Simulation summary

Tl4AuDy5 (space group #123), gap: HSE06, wavelength: 365, period: 100, width: 30, height: 150
functional: Meep, on PBEsol
wire grid polariser extinction ratio (ER) at 365 nm: 23.2 dB
wire-grid pass-axis transmission (365 nm): 66 %